DFT results

With transition-state theory on HSE06-D3(BJ)//r2SCAN+rVV10, we obtain for the reaction HCOOH → CH2O2(CH3)* (in which the surface's Si-C bond parts, with what it took from the surface in brackets) on methylated a-SiO2 (SiOCH model) with 2.8 Si-CH3 and 1.4 OH per nm² (1.45 nm² slab cell, gas phase at 10 Pa) (remark: r2SCAN+rVV10 missed its lab check on sticking probabilities; one patch of a glass that a learned potential made; the slab may have a lower form; with estimated vibrations) a log10 of the net turnover frequency in s⁻¹ at 150 °C, neglecting competing reactions of -30.8, a log10 of the net turnover frequency in s⁻¹ at 250 °C, neglecting competing reactions of -25.1, a log10 of the net turnover frequency in s⁻¹ at 350 °C, neglecting competing reactions of -21.2 and a log10 of the net turnover frequency in s⁻¹ at 450 °C, neglecting competing reactions of -18.4.